SrEr2S4 (Pnma): calculated and measured properties

### Density
| source | value | notes |
|---|---|---|
| HSE | 5.44 g/cm³ | calculated |
| r²SCAN | 5.43 g/cm³ | calculated |
| measured | 5.47 g/cm³ | CaFe2O4 type, X-ray density |